Computed values

- α-quartz SiO2 (space group P3221), Va_O–H_i pair, net spin 0 μB at charge +3 and 1 μB at charge +2: r2SCAN (remark: one charge is never the lowest (negative U); the pair isn't bound at some charges; an unsure charge correction; such barriers missed their lab check, and real ones can be far lower) ΔEb for hole capture, q = +2 (classical, from potential energy curves along the configuration coordinate) 0.02 eV